{"compound": "RhCl(CO)2* → RhCl(CO)* + CO* on the (110) face of RhAl, Al/Rh-terminated, with 3.0 CH3CH(CH2)CH3 nm⁻² preadsorbed", "system": "A = 1.01 nm²", "method": "rev-vdW-DF2", "Rh-C distance in the transition state (breaking bond) [Å]": 2.35, "magnitude of the transition state's imaginary frequency (rigid slab) [cm-1]": 88, "net Bader charge on the adsorbate in the transition state [e]": -1.41, "zero-point correction to the forward barrier [eV]": -0.03}
{"compound": "reaction Rh(EtCp)(chd)* → Rh(EtCp)* + chd* on Rh(211) precovered with 11.2 H per nm²", "system": "1.78 nm² cell, chd: 1,3-cyclohexadiene", "method": "rev-vdW-DF2", "Rh-C distance in the transition state (breaking bond) [Å]": 2.37, "magnitude of the transition state's imaginary frequency (rigid slab) [cm-1]": 123, "net Bader charge on the adsorbate in the transition state [e]": -0.06}
{"compound": "Rh(CH2CHCH2)(CO)2(ad) → Rh(CO)2(ad) + CH2CHCH2(ad) on RhSi(011) (MnP prototype, axis lengths b < a < c, Si-terminated) with Si precoverage 12.6 nm⁻²", "system": "A = 1.58 nm²", "method": "rev-vdW-DF2", "remark": "the search may have missed a lower arrangement of the layer", "Rh-C distance in the transition state (breaking bond) [Å]": 3.33, "magnitude of the transition state's imaginary frequency (rigid slab) [cm-1]": 63, "net Bader charge on the adsorbate in the transition state [e]": -1.01, "zero-point correction to the forward barrier [eV]": -0.03}